With r²SCAN+rVV10, we obtain for ordered Cs₀.₇₅Rb₀.₂₅Cl (space group Cmmm) a hole effective mass along [100] of 2.1 mₑ, a hole effective mass along [001] of 2.2 mₑ and a hole mass along the b-axis of 3.5 mₑ.